PtHgF6 (R-3m) by DFT-PBEsol → mean distance to the nearest neighbour 1.998 Å, lattice constant c 6.410 Å
Ni2FeMnP2 (Pmn2_1), -2% uniaxial strain along [100] by PET-OMat-S (machine-learned potential) → energy relative to the unstrained cell 2.178 meV/atom, uniaxial stress, positive in tension -3.039 GPa
WTaO4 (Cmmm), at 5 GPa by DFT-PBEsol → calculated band gap 0.00 eV
Ni5PtFe2 (Pmm2), +3% uniaxial strain along [001] by vdW-DF-C09 → net magnetic moment 1.17 μB per atom